First-principles data

| Formula | Symmetry | Case | Method | Remark | Result | measured |
|---|---|---|---|---|---|---|
| Ti2PtAl3 | R-3m | - | HSEsol+SOC | - | cell volume per atom 15.2 Å³ per atom | - |
| Co<sub>3</sub>Cu<sub>5</sub> | P4/mmm | - | EAM (force field) | - | G<sub>VRH</sub> 57.87 GPa; aggregate Young's modulus Y (VRH) 151.5 GPa; c<sub>11</sub> 241.4 GPa; c<sub>12</sub> 53.41 GPa; c<sub>13</sub> 109.4 GPa; c<sub>33</sub> 165.8 GPa | - |
| MgLiCuSiSTe<sub>3</sub> | P1 | - | r²SCANh | - | threshold energy for strong absorption (10 per micrometer) 2.805 eV; reflectivity R(λ = 589 nm) 22.84 %; refractive index at 589 nm 2.831; 589 nm extinction coefficient 0.002; refractive index at 193 nm 2.328; 193 nm extinction coefficient 1.869 | - |
| ordered In<sub>0.5</sub>Ga<sub>0.5</sub>S<sub>0.25</sub>Se<sub>0.75</sub> | Pm | -1.2% biaxial strain in the (001) plane | rev-vdW-DF2 | - | cell volume per atom 26.1 Å³ per atom | - |
| C<sub>4</sub>H<sub>5</sub>N<sub>3</sub>O<sub>5</sub> | P-1 | -1.5% biaxial strain in the (001) plane | r²SCAN+D3(BJ) | - | calculated bandgap 2.80 eV | - |
| zinc-blende gallium mononitride | F-43m | -0.8% uniaxial strain along [110] | GFN1-xTB (tight binding) | - | strain energy E<sub>s</sub> 0.382 meV/atom; stress along the uniaxial loading direction (positive for tension) -1.167 GPa | - |
| Fe<sub>4</sub>PtPdNi<sub>2</sub> | Cmmm | at 10 GPa | PET-OMat-S (machine-learned potential) | - | K<sub>0</sub> 355 GPa | - |
| cubic indium mononitride | - | at 5 GPa | B3LYP | - | calculated direct gap E<sub>g</sub>,dir 0.941 eV | InN (zincblende, F-43m) at ambient pressure: band gap = 0.61 eV (direct) |
| ordered GeSe<sub>0.75</sub>Te<sub>0.25</sub> | Pm | - | rev-vdW-DF2 | - | cell volume per atom 24.7 Å³ per atom | - |
| HfFeNi<sub>6</sub> | P4/mmm | +2% uniaxial strain along [001], other dimensions held | OFR2 | - | DOS within ~0.2 eV of E<sub>F</sub> 0.592 states/eV per atom; spin polarization near the Fermi level -47.34 %; maximum site-projected spin moment 3.118 μ_B | - |
| SrMgO4 | C2 | +0.5% biaxial strain in the (100) plane | TASK | - | median photon energy of the optical transitions 11.79 eV | - |
| Cu<sub>2</sub>BiAlSe<sub>4</sub> | I-42m | on the lattice of Cu2TlAlSe4 | PBEsol | doubtful: the gap is so narrow that the bands may be inverted | m<sub>h</sub>* (harmonic average over directions) 0.480 m0 | - |
| Lu<sub>2</sub>NbVO<sub>8</sub> | I-4m2 | - | HSE06 | - | calculated bandgap 5.04 eV | - |
| Zr<sub>3</sub>GeP | P-1 | - | r2SCAN | - | DOS within ~0.4 eV of E<sub>F</sub> 0.534 states/eV per atom; relative energy vs. Cmcm ordering 107.1 meV/atom | - |
| Na<sub>4</sub>HgP<sub>2</sub> | R-3m | +1.5% uniaxial strain along [0001], other dimensions held | PBEsol | - | calculated bandgap 0.83 eV | - |
| TaV<sub>5</sub> | P-3m1 | - | vdW-DF2 | - | DOS within ~0.2 eV of E<sub>F</sub> 1.696 states/eV per atom | - |